Simulation summary

Calculations on Nb7Ir22Zn7 (C2/m) with r2SCAN meta-GGA yield an E_f of -0.5 eV/atom.

Calculations on the (001) surface of Zr6SiBr8Cl4 (P-1) with r2SCAN meta-GGA yield a surface energy σ of 0.1 J/m².

Calculations on the (001) surface of Ag7Ga6Te13 (C2) (slab: large) with learned potential, on a structure that it relaxed and DFT didn't yield a COOH adsorption energy E_ads by machine-learned force field (MLFF-optimised geometry, not re-optimised with DFT) of -0.66 eV, a HCOO adsorption energy E_ads by machine-learned force field (MLFF-optimised geometry, not re-optimised with DFT) of -0.41 eV and an E_ads(COOH) − E_ads(HCOO) (MLIP energies, MLIP-relaxed geometry, no DFT relaxation) of -0.25 eV.

With r2SCAN meta-GGA, we obtain for MgBeS2 (I-42d) an electron density-of-states effective mass of 0.41 m₀, a hole DOS mass of 1.53 m₀, a minimum interband spacing to the next-higher band over near-edge electron states of 1.13 eV, a smallest principal value of the conduction-band effective mass tensor of 0.39 m₀, a m*_e along the heaviest axis of 0.49 m₀ and a magnitude of the exchange splitting of the conduction band edge of 0.00 eV.

Calculations on ordered Mg0.5Zn0.5Te (Pna21) with r2SCAN meta-GGA yield a density of 4.59 g/cm^3, an energy relative to competing phases of 16 meV/atom and a cohesion energy of 2.73 eV/atom.

Calculations on Be2SiS4 (I-4) with G0W0@r²SCAN yield a G0W0-corrected r2SCAN minimum direct band gap of 4.23 eV and an energy difference between the lowest direct and fundamental quasiparticle gaps (G₀W₀, r²SCAN starting point) of 0.00 eV.

Calculations on W3TeF16 (P1) with a fit to the RPA's screening (on r²SCAN's bands) yield an inverse screening radius of 1.29 Å⁻¹.

Calculations on ordered In0.625Ga0.375N (001) (P-4) with r2SCAN meta-GGA (remark: may be polar) yield a surface energy σ of 2.1 J/m².

With r2SCAN meta-GGA, we obtain for LiMgRhSi (F-43m) a cell volume per atom of 14 Å³/atom.

With r2SCAN meta-GGA, we obtain for Sc3Hf2Ge3 (P63/mcm) a density of 7.47 g/cm^3, an energy relative to competing phases of 38 meV/atom, a cohesion energy of 5.37 eV/atom and a total density of states (TDOS) at E_F of 0.68 per eV per atom.

Calculations on FeCo3Al2 (P-3m1) with r2SCAN meta-GGA yield a net magnetic moment μ of 0.9 μB/atom.

Calculations on ordered Sr0.25Ca0.75HfO3 (R3c) with r2SCAN meta-GGA yield a bulk modulus B of 163 GPa.